Computed values

crystal, symmetry, case, theory, remark, result
AsInO3, Pna21, -, MACE-MPA-0 (machine-learned potential), -, ΔH_f -1.46 eV per atom
MgScCu2, Fm-3m, "(111) biaxial strain, ε = -2%", OFR2, -, atomic volume 15.3 A^3/atom
Ta2NbVN4, P4mm, -, r2SCAN, not the ground state; doubtful, electronic DOS in a window of about ±0.2 eV centered on the Fermi energy 0.544 states/eV per atom
Ti2NP, P63/mmc, -, PBEsol, -, elastic tensor component C33 403.4 GPa; elastic tensor component C44 195.4 GPa; Poisson's ratio from the Hill-averaged bulk and shear moduli 0.228; v_L (polycrystal) 9.022 km/s; transverse sound velocity v_t of the polycrystalline aggregate 5.353 km/s; Debye temperature derived from elastic moduli 774.6 K